formula & space group & method & remark & result & expt. \\
\hline
BaSr2Zr3O9 & P-3m1 & rigid-ion Morse (force field) & - & Hill shear modulus 101.5 GPa; VRH Young's modulus 256.5 GPa; highest zone-center phonon frequency of the computed cell 947.0 cm^-1; Voigt-Reuss-Hill Poisson ratio ν$_{VRH}$ 0.264; v$_{L}$ (polycrystal) 7.537 km s⁻¹; v$_{t}$ (polycrystal) 4.268 km s⁻¹ & - \\
W$_{3}$MoSe$_{4}$Te$_{2}$S$_{2}$ & Pm & PET-OMat-S+D3(BJ) (machine-learned potential) & - & Hill shear modulus 35.84 GPa; VRH Young's modulus 89.09 GPa; highest zone-center phonon frequency of the computed cell 392.0 cm^-1; alloy formation enthalpy from the Pm parent compounds W$_{3}$MoSe$_{4}$Te$_{4}$ and W$_{3}$MoSe$_{4}$S$_{4}$ 11.48 meV atom⁻¹; Voigt-Reuss-Hill Poisson ratio ν$_{VRH}$ 0.243 & - \\
Si$_{5}$C$_{3}$Ge$_{2}$ & I$\bar{4}$m2 & PET-OMat-S (machine-learned potential) & - & Hill shear modulus 64.14 GPa; VRH Young's modulus 165.4 GPa; elastic stiffness constant C$_{11}$ 178.8 GPa; elastic stiffness constant C$_{12}$ 103.1 GPa; elastic stiffness constant C$_{13}$ 100.5 GPa; elastic stiffness constant C$_{33}$ 216.8 GPa & - \\
RuNi$_{2}$Al$_{3}$ & Cmmm & PET-OMat-S (machine-learned potential) & - & Hill shear modulus 80.29 GPa; VRH Young's modulus 208.2 GPa; Voigt-Reuss-Hill Poisson ratio ν$_{VRH}$ 0.297; v$_{L}$ (polycrystal) 6.487 km s⁻¹; v$_{t}$ (polycrystal) 3.488 km s⁻¹; Debye temperature from elastic constants 498.9 K & - \\
BaCeO$_{2}$F$_{2}$ & R3m & GGA-PBE & - & Hill shear modulus 30.62 GPa; VRH Young's modulus 82.62 GPa; elastic stiffness constant C$_{11}$ 123.1 GPa; elastic stiffness constant C$_{12}$ 87.68 GPa; elastic stiffness constant C$_{13}$ 64.43 GPa & - \\
In$_{4}$ScAlAs$_{2}$N$_{4}$ & P3m1 & PET-MAD-S 1.6 (machine-learned potential) & - & Hill shear modulus 29.68 GPa; VRH Young's modulus 80.94 GPa; elastic stiffness constant C$_{11}$ 128.7 GPa; elastic stiffness constant C$_{12}$ 76.65 GPa; elastic stiffness constant C$_{13}$ 77.81 GPa; elastic stiffness constant C$_{33}$ 179.7 GPa & - \\
InGaAlN3 & P21 & SevenNet-l3i5 (machine-learned potential) & - & Hill shear modulus 80.16 GPa; VRH Young's modulus 205.8 GPa; Voigt-Reuss-Hill Poisson ratio ν$_{VRH}$ 0.284; Vickers hardness (empirical model) 12.10 GPa; v$_{L}$ (polycrystal) 6.905 km s⁻¹; v$_{t}$ (polycrystal) 3.792 km s⁻¹ & - \\
GeSi$_{3}$ & Cm & PET-OMat-S (machine-learned potential) & - & Hill shear modulus 57.03 GPa; VRH Young's modulus 138.1 GPa; Voigt-Reuss-Hill Poisson ratio ν$_{VRH}$ 0.211; v$_{L}$ (polycrystal) 7.109 km s⁻¹; v$_{t}$ (polycrystal) 4.302 km s⁻¹; Debye temperature from elastic constants 512.0 K & - \\
triclinic YScGeSiO₇ & P1 & MACE-MPA-0+D3(BJ) (machine-learned potential) & - & Hill shear modulus 53.00 GPa; VRH Young's modulus 140.4 GPa; highest zone-center phonon frequency of the computed cell 935.9 cm^-1; alloy formation enthalpy from the Cm parent compounds Sc$_{2}$GeSiO$_{7}$ and Y$_{2}$GeSiO$_{7}$ -4.499 meV atom⁻¹; Voigt-Reuss-Hill Poisson ratio ν$_{VRH}$ 0.325; v$_{L}$ (polycrystal) 7.064 km s⁻¹ & - \\
WMoO4 & P-6m2 & PBE+D3(BJ) & - & Hill shear modulus 58.90 GPa; VRH Young's modulus 149.2 GPa; elastic stiffness constant C$_{11}$ 502.2 GPa; elastic stiffness constant C$_{12}$ 173.1 GPa & - \\
Nb$_{4}$AsP$_{3}$ & C2 & PET-OMat-S (machine-learned potential) & - & Hill shear modulus 99.92 GPa; VRH Young's modulus 252.5 GPa; Voigt-Reuss-Hill Poisson ratio ν$_{VRH}$ 0.264 & - \\
CdAlInTe4 & I-4 & PET-OMat-S+D3(BJ) (machine-learned potential) & - & Hill shear modulus 16.84 GPa; VRH Young's modulus 42.84 GPa; elastic stiffness constant C$_{11}$ 44.55 GPa; elastic stiffness constant C$_{12}$ 25.38 GPa; elastic stiffness constant C$_{13}$ 24.54 GPa; elastic stiffness constant C$_{33}$ 43.35 GPa & - \\
Sc$_{2}$SiGeO$_{7}$ & Cm & rigid-ion Morse (force field) & - & Hill shear modulus 70.38 GPa; VRH Young's modulus 184.3 GPa; highest zone-center phonon frequency of the computed cell 1041 cm^-1; alloy formation enthalpy from the C2/m parent compounds Sc$_{2}$Si$_{2}$O$_{7}$ and Sc$_{2}$Ge$_{2}$O$_{7}$ 3.452 meV atom⁻¹; Voigt-Reuss-Hill Poisson ratio ν$_{VRH}$ 0.310; v$_{L}$ (polycrystal) 8.233 km s⁻¹ & - \\
LaPtGa & P$\bar{6}$2m & PET-MAD-S 1.6 (machine-learned potential) & - & Hill shear modulus 27.19 GPa; VRH Young's modulus 73.50 GPa; elastic stiffness constant C$_{11}$ 100.3 GPa; elastic stiffness constant C$_{12}$ 62.58 GPa; elastic stiffness constant C$_{13}$ 73.00 GPa; elastic stiffness constant C$_{33}$ 142.8 GPa & - \\
Zn$_{2}$Cd$_{3}$S$_{4}$Te & I$\bar{4}$m2 & PET-OMat-S (machine-learned potential) & - & Hill shear modulus 19.34 GPa; VRH Young's modulus 51.75 GPa; elastic stiffness constant C$_{11}$ 85.63 GPa; elastic stiffness constant C$_{12}$ 27.99 GPa; elastic stiffness constant C$_{13}$ 45.53 GPa; elastic stiffness constant C$_{33}$ 70.28 GPa & - \\
SnGe3 & Fmm2 & GFN1-xTB (tight binding) & - & Hill shear modulus 19.90 GPa; VRH Young's modulus 54.15 GPa; Voigt-Reuss-Hill Poisson ratio ν$_{VRH}$ 0.360; Vickers hardness (empirical model) 3.005 GPa; v$_{L}$ (polycrystal) 4.215 km s⁻¹; v$_{t}$ (polycrystal) 1.970 km s⁻¹ & - \\
Zn$_{2}$SnSiN$_{4}$ & Pc & PET-MAD-S 1.6 (machine-learned potential) & - & Hill shear modulus 89.87 GPa; VRH Young's modulus 229.3 GPa; highest zone-center phonon frequency of the computed cell 833.4 cm^-1 & - \\
Ag$_{2}$Ni$_{3}$Sn$_{2}$ & C2/m & MACE-MPA-0 (machine-learned potential) & - & Hill shear modulus 21.72 GPa; VRH Young's modulus 59.31 GPa & - \\
Ge$_{3}$Si$_{3}$N$_{8}$ & C2 & GGA-PBEsol & - & Hill shear modulus 121.2 GPa; VRH Young's modulus 308.9 GPa & - \\
rock-salt AlAs & Fm-3m & PET-OMat-S (machine-learned potential) & - & Hill shear modulus 39.45 GPa; VRH Young's modulus 100.4 GPa; elastic stiffness constant C$_{11}$ 148.3 GPa; elastic stiffness constant C$_{12}$ 36.10 GPa; elastic stiffness constant C$_{44}$ 31.08 GPa; Voigt-Reuss-Hill Poisson ratio ν$_{VRH}$ 0.272 & AlAs (F-43m): shear modulus 44 GPa, Young's modulus 116 GPa; AlAs (zincblende, F-43m): Poisson's ratio 0.3 \\
CdZn$_{2}$SSe$_{2}$ & Cm & PET-OMAD-S (machine-learned potential) & - & Hill shear modulus 24.05 GPa; VRH Young's modulus 63.84 GPa; Voigt-Reuss-Hill Poisson ratio ν$_{VRH}$ 0.327; v$_{L}$ (polycrystal) 4.237 km s⁻¹; v$_{t}$ (polycrystal) 2.147 km s⁻¹; Debye temperature from elastic constants 252.0 K & - \\
AlIn3PAs3 & Pm & GGA-PBE & - & Hill shear modulus 29.86 GPa; VRH Young's modulus 75.98 GPa; alloy formation enthalpy from the Pmm2 parent compounds In$_{4}$PAs$_{3}$ and Al$_{4}$PAs$_{3}$ 9.319 meV atom⁻¹; Voigt-Reuss-Hill Poisson ratio ν$_{VRH}$ 0.272; Vickers hardness (empirical model) 4.508 GPa; v$_{L}$ (polycrystal) 4.458 km s⁻¹ & - \\
cubic antiperovskite Ca$_{3}$GeO & Pm$\bar{3}$m & DFT-LDA & doubtful & Hill shear modulus 56.78 GPa; VRH Young's modulus 134.5 GPa; elastic stiffness constant C$_{11}$ 147.8 GPa; elastic stiffness constant C$_{12}$ 32.74 GPa; elastic stiffness constant C$_{44}$ 56.30 GPa; Voigt-Reuss-Hill Poisson ratio ν$_{VRH}$ 0.185 & - \\
FeCoPtNi & Cm & PET-OMat-S (machine-learned potential) & - & Hill shear modulus 82.45 GPa; VRH Young's modulus 210.2 GPa; highest zone-center phonon frequency of the computed cell 264.6 cm^-1; alloy formation enthalpy from the Pmm2 parent compounds FePt$_{2}$Ni and FeCo$_{2}$Ni -16.25 meV atom⁻¹ & - \\
InAl3O6 & R3 & SevenNet-l3i5 (machine-learned potential) & - & Hill shear modulus 105.6 GPa; VRH Young's modulus 269.6 GPa; elastic stiffness constant C$_{11}$ 380.9 GPa; elastic stiffness constant C$_{12}$ 156.8 GPa; elastic stiffness constant C$_{13}$ 104.5 GPa; elastic stiffness constant C$_{33}$ 333.5 GPa & - \\
TaNbP2 & Imm2 & GGA-PBE & - & Hill shear modulus 112.8 GPa; VRH Young's modulus 284.3 GPa & - \\
GaAl2PSbAs & P1 & MACE-MPA-0+D3(BJ) (machine-learned potential) & - & Hill shear modulus 34.86 GPa; VRH Young's modulus 91.09 GPa; highest zone-center phonon frequency of the computed cell 404.6 cm^-1; alloy formation enthalpy from the Cm parent compounds GaAl$_{2}$PAs$_{2}$ and GaAl$_{2}$PSb$_{2}$ 6.251 meV atom⁻¹; Voigt-Reuss-Hill Poisson ratio ν$_{VRH}$ 0.306; Vickers hardness (empirical model) 5.264 GPa & - \\
Al$_{3}$GaSb$_{4}$ & P$\bar{4}$3m & PBE+D3(BJ) & - & Hill shear modulus 29.59 GPa; VRH Young's modulus 74.98 GPa; alloy formation enthalpy from the F$\bar{4}$3m parent compounds GaSb and AlSb 2.477 meV atom⁻¹; Voigt-Reuss-Hill Poisson ratio ν$_{VRH}$ 0.267; Vickers hardness (empirical model) 4.467 GPa; v$_{L}$ (polycrystal) 4.523 km s⁻¹ & - \\
InGaAlP3 & Imm2 & PET-OMat-S (machine-learned potential) & - & Hill shear modulus 40.64 GPa; VRH Young's modulus 102.6 GPa & - \\
MnCoGe$_{2}$ & P6/mmm & MACE-MPA-0 (machine-learned potential) & - & Hill shear modulus 77.32 GPa; VRH Young's modulus 194.3 GPa; elastic stiffness constant C$_{11}$ 239.7 GPa; elastic stiffness constant C$_{12}$ 101.1 GPa; elastic stiffness constant C$_{13}$ 58.55 GPa; elastic stiffness constant C$_{33}$ 279.3 GPa & - \\
TiGeSi$_{2}$N$_{4}$O$_{2}$ & P1 & SevenNet-0 (machine-learned potential) & - & Hill shear modulus 55.33 GPa; VRH Young's modulus 141.1 GPa; highest zone-center phonon frequency of the computed cell 969.8 cm^-1; Voigt-Reuss-Hill Poisson ratio ν$_{VRH}$ 0.275; v$_{L}$ (polycrystal) 7.418 km s⁻¹; v$_{t}$ (polycrystal) 4.131 km s⁻¹ & - \\
PtNiCuAl$_{3}$ & R3m & PET-OMat-S (machine-learned potential) & - & Hill shear modulus 16.49 GPa; VRH Young's modulus 47.01 GPa; elastic stiffness constant C$_{11}$ 125.4 GPa; elastic stiffness constant C$_{12}$ 88.93 GPa; elastic stiffness constant C$_{13}$ 95.12 GPa; elastic stiffness constant C$_{33}$ 145.1 GPa & - \\